| crystal | space group | case | theory | remark | result |
|---|---|---|---|---|---|
| hexagonal La2O3 | P-3m1, No. 164 | Si–vacancy complex (Si_La–v_O), charge +3, at a 4-fold site of O, 6-fold site of O and a 4-fold site of O, C1 symmetry, local vibrational mode: the 4th highest of 4 | r2SCAN | its lab check passed, but had no case like this | ²⁸Si→³⁰Si isotope shift of the harmonic frequency for the defect's Si atom -8.5 cm^-1 |
| cubic diamond (C) | - | C–C complex (C_i–C_i), charge 0, C1 symmetry, local vibrational mode: the 4th highest of 5 found about its light atoms, mainly a stretch of C-C | r2SCAN | the defect has a further local mode, which wasn't calculated | harmonic vibrational frequency shift on substituting ¹³C for both ¹²C atoms of the defect -31.2 cm^-1; harmonic frequency shift on substituting ¹³C for ¹²C at a neighbouring site 1.38 Å from the defect C atom -29.3 cm^-1 |